Calculated properties

When the (001) surface of Pb2CdTe3 (space group Immm) (6.6 Å film) is calculated with SCAN+rVV10, the electron work function is 4.44 eV.
We ran HSEsol on orthorhombic TiNb5(100) surface (space group Cmmm) (4.6 Å thick) and found that its electron work function is 4.52 eV.
When monoclinic Sr4RhAg2(110) surface (space group C2/m) (13.2 Å thick) is calculated with SOGGA, the electron work function is 2.58 eV.
When tetragonal WCo3Al2(101) surface (space group P4/mmm) (10.5 Å thick) is calculated with optB88-vdW, the electron work function is 4.19 eV.